Simulation summary

formula & symmetry & functional & remark & net spin moment [μB per atom] \\
\hline
AgSc$_2$O$_6$P & #10 & r²SCAN+rVV10 & - & 0.00 \\
RhCuO$_3$ & #2 & r²SCAN+U+rVV10 & - & 0.00 \\
Cu$_2$SrBa$_3$Se$_4$ & #11 & DFT-r2SCAN & - & 0.00 \\
Ni3Cu3Te & P63/mmc & DFT-r2SCAN & the magnetic order is undecided & 0.10 \\
Li5Fe4Co2As6 & P2 & DFT-r2SCAN & - & 0.00 \\
MnTiNbN2 & P4/nmm & DFT-r2SCAN & - & 0.00 \\
Au$_3$V & #123 & r²SCAN+rVV10 & - & 0.00 \\
SrCa2BiN3 & C2/m & DFT-r2SCAN & - & 0.00 \\
Fe$_2$ScSi$_2$ & #57 & DFT-r2SCAN & - & 0.00 \\
In$_2$ZnSb$_2$Te & #156 & r²SCAN+rVV10 & - & 0.00 \\
Al$_3$C & #11 & DFT-r2SCAN & - & 0.00 \\
Th$_8$In$_4$Fe$_4$As$_3$PO$_{20}$ & #99 & DFT-r2SCAN & - & 0.00 \\
TiO$_2$-II & #60 & DFT-r2SCAN & - & 0.00 \\
CoMn$_2$Ge$_2$ & #187 & DFT-r2SCAN & - & 0.00 \\
MgOs2O6 & Pnn2 & DFT-HSE06 & - & 0.67 \\
GeTe$_2$ & #205 & vdW-DF3-opt2 & - & 0.00 \\
PdMg$_2$Ca & #63 & DFT-r2SCAN & - & 0.00 \\
Cu$_4$MgSb & #216 & DFT-r2SCAN & - & 0.00 \\
Ti$_3$AlO$_6$ & #13 & DFT-r2SCAN & - & 0.00 \\
TiScSbO$_6$ & #150 & r²SCAN+rVV10 & - & 0.00 \\
GeSiS & #21 & r²SCAN+rVV10 & - & 0.00 \\
Zn$_3$LiPN$_4$ & #215 & DFT-r2SCAN & - & 0.00 \\
RhMn$_2$O$_6$ & #162 & DFT-r2SCAN & the magnetic order is undecided & 0.00 \\
Mo$_3$Fe$_2$LiN$_6$ & #63 & DFT-PBEsol & - & 0.00 \\
PdCo$_2$Te$_2$ & #139 & DFT-r2SCAN & the magnetic order is undecided & 0.00 \\
VLaP$_2$ & #35 & r²SCAN+rVV10 & the magnetic order is undecided & 0.00 \\
TiY$_2$N$_2$ & #164 & DFT-r2SCAN & - & 0.00 \\
Sn$_7$InV$_{14}$Nb$_{10}$H$_2$ & #65 & DFT-r2SCAN & - & 0.00 \\
Ge$_3$Sb$_4$ & #6 & r²SCAN+rVV10 & - & 0.00 \\
MoSnO$_5$ & #2 & r²SCAN+rVV10 & - & 0.00 \\
TiRhInO$_5$ & #160 & DFT-r2SCAN & the magnetic order is undecided & 0.04 \\
TcOsMnLiO$_6$ & #5 & r²SCAN+U & - & 0.50 \\